DFT results

We ran r²SCAN on full-Heusler ScAu2Al and found that its density of states N(E) averaged over approximately EF ± 0.4 eV is 0.392 states/eV per atom.